{"formula": "defect complex of a threefold-coordinated vacancy and an adjacent magnesium impurity in HfO2 at Δμ(O) = −2 eV", "xc": "HSE06", "first-electron trap depth [eV]": 1.30, "effective electron correlation energy U [eV]": 0.684, "binding energy [eV]": 1.83}